{"formula": "MgZn2O3", "sg": "Cm", "xc": "DFT-LDA", "average electron effective mass [m0]": 0.22}
{"formula": "monoclinic Ge5SiP6", "sg": "Cm", "case": "+1.2% uniaxial deformation along [100]", "xc": "PBE+D3(BJ)", "remark": "doubtful: the gap is so narrow that the bands may be inverted", "average electron effective mass [m0]": 0.30}
{"formula": "trigonal molybdenum sulfide selenide", "sg": "P-3m1", "case": "biaxial ε_∥ = +0.8%, (0001) plane", "xc": "r2SCAN+D3(BJ)", "average electron effective mass [m0]": 0.57}
{"formula": "hexagonal La2O3", "sg": "P-3m1", "case": "-3% biaxial strain in the (0001) plane", "xc": "DFT (PBEsol)", "average electron effective mass [m0]": 1.18}
{"formula": "hexagonal carbon dioxide", "sg": "P6222", "case": "pressure: 6 GPa", "xc": "DFT (PBEsol)", "remark": "doubtful", "average electron effective mass [m0]": 1.13}
{"formula": "trigonal MgCdZnTe3", "sg": "P3m1", "case": "(0001) plane strained biaxially by +1%, remaining dimensions unchanged", "xc": "DFT (PBE)", "average electron effective mass [m0]": 0.10}
{"formula": "W2Mo2S7Se", "sg": "Pm", "case": "-3% uniaxial strain along [010]", "xc": "WC", "remark": "doubtful", "average electron effective mass [m0]": 0.57}
{"formula": "monoclinic ordered Mg0.25Zn0.75O", "sg": "Cm", "xc": "DFT (PBEsol)", "average electron effective mass [m0]": 0.20}
{"formula": "monoclinic GeC3O8", "sg": "C2", "xc": "AM05", "average electron effective mass [m0]": 0.90}
{"formula": "SrPbTiSnO6", "sg": "Pmm2", "xc": "DFT-LDA", "remark": "doubtful", "average electron effective mass [m0]": 1.57}
{"formula": "monoclinic ordered W0.25Mo0.75O3", "sg": "Pm", "xc": "rVV10", "average electron effective mass [m0]": 0.96}
{"formula": "3R-molybdenum diselenide", "case": "(0001) plane strained biaxially by +1.5%, remaining dimensions unchanged", "experiment": "MoSe2 (P63/mmc): electron mass = 0.8 m_e (monolayer)", "xc": "rev-vdW-DF2", "remark": "doubtful", "average electron effective mass [m0]": 0.77}
{"formula": "rhombohedral ordered Sc0.5In0.5N", "sg": "R-3m", "case": "+1.5% uniaxial deformation along [0001]", "xc": "optB88-vdW", "remark": "doubtful", "average electron effective mass [m0]": 0.70}
{"formula": "rhombohedral Y2ScInN4", "sg": "R3m", "case": "(11-20) plane strained biaxially by +1%, remaining dimensions unchanged", "xc": "DFT (PBE)", "remark": "doubtful", "average electron effective mass [m0]": 0.38}
{"formula": "Sr2HfTiO6", "sg": "P4/mcc", "xc": "DFT (PBEsol)", "average electron effective mass [m0]": 0.86}
{"formula": "rhombohedral ordered In0.2Al0.8P", "sg": "R3m", "case": "-3% [0001] uniaxial strain, lateral dimensions fixed", "xc": "DFT (PBEsol)", "average electron effective mass [m0]": 0.34}
{"formula": "RbAu", "sg": "Pm-3m", "case": "on the lattice of CsAu", "xc": "DFT (PBE)", "average electron effective mass [m0]": 0.30}
{"formula": "α-cesium lead tribromide", "case": "+1.5% [110]/[001] shear strain", "xc": "DFT (PBEsol)", "average electron effective mass [m0]": 0.19}
{"formula": "HfTiO4", "sg": "P-4m2", "case": "at 6 GPa", "xc": "GLLB-SC", "remark": "doubtful", "average electron effective mass [m0]": 1.52}
{"formula": "wurtzite H4NF", "xc": "DFT (PBEsol)", "average electron effective mass [m0]": 0.63}
{"formula": "monoclinic InGa2AlP4", "sg": "Pm", "xc": "DFT-LDA", "average electron effective mass [m0]": 0.16}
{"formula": "trigonal Pb2SnI6", "sg": "P3m1", "case": "(0001) plane strained biaxially by +4.5%, remaining dimensions unchanged", "xc": "rev-vdW-DF2", "average electron effective mass [m0]": 0.41}
{"formula": "ZnMn3O7", "sg": "R-3", "xc": "DFT (PBEsol)", "remark": "doubtful", "average electron effective mass [m0]": 4.89}
{"formula": "cubic ordered Sc0.75In0.25N", "sg": "Pm-3m", "xc": "PBE+D2", "average electron effective mass [m0]": 0.31}